When Mg-site In (In_Mg) (10-fold site) in Mg3AsSb (Pm) (sublattice concentration 1/18) is calculated with DFT-PBE, the calculated HOMO-LUMO energy gap ΔE_HL is 0.000 eV.
When Br substituting for Te in Hf3Se4Te2 (P-3m1) (1 in 8) is calculated with PET-OMat-S (machine-learned potential) (remark: doubtful: it includes the strain energy of another functional's geometry), the substitution energy is -0.82 eV.
We ran DFT (LDA) on a 2D form of HfSSe (P3m1) (5-layer stack) and found that its cleavage energy is 0.22 J/m^2.
We ran MACE-MPA-0+D3(BJ) (machine-learned potential) on Hf2SnSiO8 (Pm) and found that its E_form is -2.98 eV atom⁻¹.
When the (11-20) surface plane of SnSiC2 (P63mc) (t_film = 8.4 Å) is calculated with DFT-PBE, the IP is 4.68 eV.
We ran DFT-PBEsol on Pb substituting for Sc in Sc2O3 (R-3c) (25% Pb) (remark: doubtful: the moment doesn't fit the electron count, so bands are partly filled on this k-mesh) and found that its cell spin magnetic moment is 0.861 Bohr magnetons and its largest single-site spin moment (m_max) is 0.146 Bohr magnetons.
We ran DFT-r2SCAN on a neutral vacant S site (Va_S) in Cd3SSeTe (P3m1) (calculated in a cell of 24 atoms) and found that its avg. 1NN radial relaxation around the defect (+ outward, − inward) is -0.216 angstrom and its largest displacement magnitude among host-lattice atoms is 0.960 angstrom.
We ran DFT (LDA) on the (001) surface plane of Ge2Si3 (C2/m) (hydrogen-terminated film, 10.6 Å thick) and found that its calculated energy gap is 1.07 eV.